DFT results

| compound | case | method | remark | log10 θeq of the intact molecule at 400 °C, neglecting reactions |
|---|---|---|---|---|
| bare TiN(100) | MoO2Cl2 adsorbed on a full inhibitor layer of butylsilane (bound by SiH3(nBu) → SiC4H11* + ½ H2; 5.6 per nm²), 1.78 nm² cell, gas at 10 Pa | transition-state theory on r2SCAN+rVV10 | not checked against measurements; it binds more strongly between the inhibitors; with estimated vibrations | -11.1 |